VRhSn (space group F-43m); r2SCAN meta-GGA; 3d-projected electron count per V site in the occupied bands 3.8; centroid of the occupied V 3d PDOS (E_VBM = 0) -1.21 eV; 4d-projected electron count per Rh site in the occupied bands 8.3; centroid of the occupied Rh 4d PDOS (E_VBM = 0) -2.84 eV; 5s-projected electron count per Sn site in the occupied bands 1.4; centroid of the occupied Sn 5s PDOS (E_VBM = 0) -7.52 eV
antifluorite Mg2Sn (space group Fm-3m); r2SCAN meta-GGA; 5s-projected electron count per Sn site in the occupied bands 1.7; centroid of the occupied Sn 5s PDOS (E_VBM = 0) -7.82 eV; 5p-projected electron count per Sn site in the occupied bands 4.7; centroid of the occupied Sn 5p PDOS (E_VBM = 0) -2.41 eV
V5Ge3 (space group P6_3/mcm); r2SCAN meta-GGA; 3d-projected electron count per V site in the occupied bands 4.0; vanadium 3d band centre (filled states only, Fermi level at zero) -1.80 eV; 4s-projected electron count per Ge site in the occupied bands 1.4; germanium 4s band centre (filled states only, Fermi level at zero) -9.60 eV; 4p-projected electron count per Ge site in the occupied bands 3.2; germanium 4p band centre (filled states only, Fermi level at zero) -3.70 eV
Sr2Pt4AuSi3 (space group P-4m2); r2SCAN meta-GGA; 5d-projected electron count per Pt site in the occupied bands 9.1; platinum 5d band centre (filled states only, Fermi level at zero) -3.81 eV; 5d-projected electron count per Au site in the occupied bands 9.7; gold 5d band centre (filled states only, Fermi level at zero) -4.65 eV; 3p-projected electron count per Si site in the occupied bands 3.0; silicon 3p band centre (filled states only, Fermi level at zero) -3.90 eV
CsCrPuO6 (space group Imma); r2SCAN+U; 5f-projected electron count per Pu site in the occupied bands 4.7; plutonium 5f band centre (filled states only, Fermi level at zero) -2.95 eV; 2p-projected electron count per O site in the occupied bands 4.6; oxygen 2p band centre (filled states only, Fermi level at zero) -3.37 eV
CuAgAuAl (space group F-43m); r2SCAN meta-GGA; 3d-projected electron count per Cu site in the occupied bands 9.8; copper 3d band centre (filled states only, Fermi level at zero) -2.80 eV; 4d-projected electron count per Ag site in the occupied bands 9.8; silver 4d band centre (filled states only, Fermi level at zero) -5.72 eV; 5d-projected electron count per Au site in the occupied bands 9.6; gold 5d band centre (filled states only, Fermi level at zero) -5.56 eV
Sr4InSn3 (space group Pmm2); r2SCAN meta-GGA; 5s-projected electron count per In site in the occupied bands 1.5; indium 5s band centre (filled states only, Fermi level at zero) -5.22 eV; 5p-projected electron count per In site in the occupied bands 2.8; indium 5p band centre (filled states only, Fermi level at zero) -1.45 eV; 5s-projected electron count per Sn site in the occupied bands 1.6; tin 5s band centre (filled states only, Fermi level at zero) -7.24 eV
LaAg2Al4Si (space group P4/nmm); r2SCAN meta-GGA; 5d-projected electron count per La site in the occupied bands 2.3; lanthanum 5d band centre (filled states only, Fermi level at zero) -2.63 eV; 4f-projected electron count per La site in the occupied bands 0.2; lanthanum 4f band centre (filled states only, Fermi level at zero) -1.69 eV; 4d-projected electron count per Ag site in the occupied bands 9.7; silver 4d band centre (filled states only, Fermi level at zero) -6.41 eV